AgIn₅Te₈ (C2) by r2SCAN+rVV10 -> shortest In–Te bond length 2.76 Å, shortest Ag–Te bond length 2.77 Å
La₂CoAgC (P4/mmm) by r2SCAN + spin-orbit coupling -> magnetocrystalline anisotropy coefficient 0.13 MJ/m³, magnetic anisotropy energy (MAE) 0.089 meV per magnetic atom
Ta₄W₅Mo₄ (C2/m) by r²SCAN -> real dielectric function ε_1(633 nm) -2.3, imaginary part of the dielectric function at 633 nm 25
Ti₃Sn (Pm-3m) by r²SCAN -> B_0 109 GPa
CoPdRh2O6 (Cmmm) by r2SCAN+U -> PDOS(E_F) of cobalt 3d orbitals per eV per atom of Co 0.049, PDOS(E_F) of palladium 4d orbitals per eV per atom of Pd 0.56, PDOS(E_F) of rhodium 4d orbitals per eV per atom of Rh 1.19, PDOS(E_F) of oxygen 2p orbitals per eV per atom of O 0.31
VNi6Zn (P4/mmm) by r²SCAN -> G 99.8 GPa, E 260 GPa, Poisson ratio 0.30, density ρ 8.94 g cm⁻³, bulk modulus (K) 217 GPa, Ranganathan–Ostoja-Starzewski anisotropy index 1.0
Na₂Cu(CO₃)(PO₄) (P2₁/m) by r²SCAN -> CBM effective mass 8.50 mₑ
Fe₆Zn₂C (P4/mmm) by r²SCAN -> unscreened intraband plasma energy 3.78 eV, lowest bare plasma energy over all polarisations 3.03 eV, energy of the lowest plasmon mode 15.74 eV, −ε_1/ε_2 at 633 nm 0.33, total solar absorptance of an opaque surface 40 %, light transmittance τ_v of a 10 nm layer 28 %